First-principles data

Calculations on tetragonal Ge2Mn2U (I4/mmm) with PBEsol yield a density of states within about 0.2 eV of the Fermi level of 1.612 states/eV per atom, a spin polarisation near the Fermi level of 63.92 % and a largest spin moment on one atom of 1.810 μB.
With HSE06, we obtain for a 2D form of PSi5 a calculated band gap of 0.00 eV.
With PET-MAD-S 1.6 (machine-learned potential), we obtain for Mg2Hg3Se5 (I-4m2) an energy of formation of -0.73 eV/atom.
Calculations on rhombohedral Fe3NiZr2 (R-3m) with EAM (force field) (remark: not the ground state) yield a volume of 13.6 Å³/atom.